First-principles data

[ωB97M-V//r2SCAN+rVV10] pyridine adsorbed on hydroxylated α-Al2O3(0001), with 15.3 bridging OH per nm², coverage 0.73 per nm², intact (remark: not checked against measurements): adsorption energy (negative if bound) = -0.64 eV
[HSE06-D3//r2SCAN+rVV10] Al(NMe2)3 adsorbed on α-cristobalite SiO2(101) with 2.4 OSiMe3 and 2.4 OH per nm², coverage 0.61 per nm², intact (remark: not checked against measurements; distant slab atoms move, so it may depend on the cell's size; one of several forms of this termination; counts from the monomer, though the vapour can be largely dimers): adsorption energy (negative if bound) = -0.91 eV